{"compound": "ReFeNi2", "space_group": "Pmma", "method": "r2SCAN", "formation energy [eV atom⁻¹]": -0.02}